m-hafnium oxide, substitutional zirconium impurity at the hafnium site, M_tot = 0 μ_B at q = 0, M_tot = 1 μ_B at q = -1
functional: HISS
remark: such values missed their lab check
Franck–Condon shift dFC in charge state 0, from the geometry of charge state -1: 0.97 eV
Huang–Rhys factor in charge state 0, starting from the geometry of charge state -1: 18
effective harmonic phonon energy of the q = 0 potential energy curve in the 0/-1 configuration coordinate diagram: 48 meV
effective harmonic phonon energy of the q = -1 potential energy curve in the 0/-1 configuration coordinate diagram: 43 meV